First-principles data

In experiments on AlSb (F-43m), the static permittivity is 11 (zincblende). At the HSEsol level, AlSb (aluminum antimonide) shows a static ε_r of 11.
At the r2SCAN meta-GGA level, MgCu2SiTe3Se in #8 shows a calculated Kane energy parameter of the lowest vertical band-to-band transition of 1.12 eV.
At the r2SCAN meta-GGA level, Ta25Sr4O40 in #10 shows a median-to-maximum ratio of the plasma frequencies along the three principal axes of 0.77, a solar absorptivity of a planar surface of 69 %, a light transmittance τ_v of a layer of thickness 10 nm under daylight illumination of 44 %, a plasmonic FOM (−Re ε/Im ε) at 633 nm of 0.00, a reflectance at 633 nm of 31 % and a reflectance difference between polarizations at 633 nm of 17 points.
At the r2SCAN meta-GGA level, BaGe (barium monogermanide) in #63 shows a net spin moment of 0.0 μ_B/atom.
When TiO2 (rutile, P42/mnm) is measured, the mean surface energy is 2.2 J/m² (anhydrous surface). At the r2SCAN meta-GGA level, a (100) slab of rutile (titanium dioxide) shows a surface energy γ of 0.9 J m-2.
According to DFT (PBEsol), Rh3Nd3Si in #12 has a logarithmically averaged phonon energy ħω_log of 10.8 meV, a defect-free London length λ_L of 100 nm, a ξ_0 (clean limit) of 414 nm and a λ⟨ω²⟩ of 108 meV².
At the r2SCAN+rVV10 level, AlAg2BSe4 in #82 shows a G of 11 GPa and a Young's modulus E of 33 GPa.
According to anisotropic Eliashberg theory in r2SCAN, CuScSi in #189 has an anisotropic Eliashberg T_c (r2SCAN, with any spin-orbit correction) of 0.0 K.
At the HSE06 hybrid DFT level, VMnLiF6 in #102 (remark: the magnetic order is undecided) shows a net spin moment of 0.3 μ_B/atom.
According to HSE06 hybrid DFT, Bi2TeO6 in #64 has a birefringence at 248 nm from the HSE06 band structure of 0.056 and a 248 nm refractive index calculated with the HSE06 hybrid functional of 2.69.
According to r2SCAN meta-GGA, Ni2Eu2SiC in #71 has a largest local moment of 6.63 μ_B, a saturation magnetisation μ_0M_s of 0.00 T, an abs((N_↑ − N_↓)/(N_↑ + N_↓)) at E_F of 0.00 % and an energy of the lowest non-ferromagnetic order relative to the ferromagnetic state of -6 meV per magnetic atom.
At the Boltzmann equation in r2SCAN, with In's mass set to 24.3 level, Mg3In2S6 in C2/m (temperature: 300, grain: 20, mass of: In, mass: 24.3) shows a wave-like tunneling fraction of the lattice thermal conductivity at 300 K from the Boltzmann transport equation in r2SCAN with the mass of one element altered of 18.64 %, a Γ_4ph/Γ_total of heat-carrying phonons at 300 K (r2SCAN, BTE, mass of one element changed) of 10.3 %, a Λ_50 at 300 K (phonon BTE, r2SCAN, mass of one element changed) of 13.9 nm, an a-axis lattice thermal conductivity κ_lat at 300 K with mass substitution on one element (r2SCAN, phonon BTE) of 2.66 W m-1 K-1, a κ_L along b at 300 K (r2SCAN, phonon BTE, modified mass for one element) of 2.30 W m-1 K-1 and a κ_L along c at 300 K (r2SCAN BTE, mass of one atomic species changed) of 3.29 W m-1 K-1.
According to HSE06 hybrid DFT, MoW3Se8 in #187 has a calculated bandgap energy of 1.4 eV.
According to MPB, on r2SCAN with the gap of HSE06, ZrSi2O6 in #15 has a min. wavelength for anomalous dispersion (negative β_2) in a waveguide of 666 nm.
According to a thermal average over PBEsol's bands (fitted to HSE06's, with spin-orbit coupling), CaGeF6 in #225 has a hole transport effective mass m*_σ from HSE06 bands of 5.986 m0.
At the r2SCAN+rVV10 level, ZnNdKTe3 in #63 shows an E_form of -1.3 eV atom⁻¹.